Simulation summary

- In₃PSb₂ (Imm2, No. 44): DFT-PBEsol bulk modulus 50 GPa
- Zr₄Ni₃PdSn₄ (P-43m, No. 215): DFT-PBE bulk modulus 121 GPa
- InAlAsSb (Pm, No. 6): PET-OMat-S+D3(BJ) (machine-learned potential) bulk modulus 53 GPa
- MgCd₂Cl₆ (P-31m, No. 162): vdW-DF-C09 bulk modulus 26 GPa
- Hf₃CN₂ (P6₃22, No. 182): PET-OMAD-S (machine-learned potential) bulk modulus 228 GPa
- LiH (Fm-3m): PET-OMAD-S (machine-learned potential) bulk modulus 38 GPa [measured: bulk modulus 31.5 GPa (single crystal, 298 K, 7Li isotope, adiabatic)]
- Li4SnGe3N4O4 (P1): MACE-MPA-0 (machine-learned potential) bulk modulus 76 GPa
- Cs₄HfZrBr₁₂ (R-3m, No. 166): PET-OMat-S+D3(BJ) (machine-learned potential) bulk modulus 14 GPa
- Ga2ScN3 (Cm): DFT-PBE bulk modulus 154 GPa
- FeNi₂LiAl₂ (Pm, No. 6): MACE-MPA-0 (machine-learned potential) bulk modulus 108 GPa
- ordered CdSe₀.₇₅S₀.₂₅ (P-43m, No. 215): PBE+D3 bulk modulus 53 GPa
- Ge₅C₃ (P-43m, No. 215): DFT-PBE bulk modulus 124 GPa
- HfZr₂W₃N₆ (P3, No. 143): PET-MAD-S 1.6 (machine-learned potential) bulk modulus 284 GPa
- spinel CdGa₂O₄: DFT-PBE bulk modulus 155 GPa
- Au₂CuSn₃ (Cmc2₁, No. 36): PET-OMat-S (machine-learned potential) bulk modulus 72 GPa
- zinc-blende CdTe (F-43m, No. 216): CHGNet 0.3.0+D3(BJ) (machine-learned potential) bulk modulus 32 GPa [measured: bulk modulus 42.9 GPa]
- ordered Sn₀.₅Si₀.₅C (P-4m2, No. 115): DFT (LDA) bulk modulus 182 GPa
- HfSnGeSiO8 (Imm2): MACE-MPA-0 (machine-learned potential) bulk modulus 195 GPa
- ordered TaAs₀.₅P₀.₅ (Imm2, No. 44): PET-MAD-S 1.6 (machine-learned potential) bulk modulus 171 GPa
- AgCu₄Al₅ (Cm, No. 8): PET-OMat-S (machine-learned potential) bulk modulus 102 GPa
- ordered In₀.₇₅Ga₀.₂₅N (P-43m, No. 215): DFT (r2SCAN) bulk modulus 152 GPa
- NaLiTa₂O₆ (R3, No. 146): DFT-PBEsol bulk modulus 122 GPa
- Al3GaN2P2 (Pm): DFT-PBEsol bulk modulus 117 GPa
- Pd2PtNi3Ge2Si (Pm): PET-OMat-S (machine-learned potential) bulk modulus 164 GPa
- Mg₄SnSi₃N₈ (R3m, No. 160): DFT-PBE bulk modulus 135 GPa
- diamond-cubic Ge: DFT (LDA) bulk modulus 73 GPa [measured: bulk modulus 75 GPa (diamond, 300 K)]
- ordered NiGe₀.₅Si₀.₅ (P2₁/m, No. 11): MACE-MPA-0 (machine-learned potential) bulk modulus 150 GPa
- FeCoNi2 (Pmmm): MACE-MPA-0 (machine-learned potential) bulk modulus 202 GPa
- NaH₃SeO₅ (Cc, No. 9): DFT (r2SCAN) bulk modulus 27 GPa
- ThSe₃ (P2₁/m, No. 11): r²SCAN+D3(BJ) bulk modulus 31 GPa
- Ag3In2BiO6 (C2/m): DFT-PBE bulk modulus 96 GPa
- Zn₇Hg₂S₃Te₆ (Cm, No. 8): Stillinger-Weber (force field) bulk modulus 69 GPa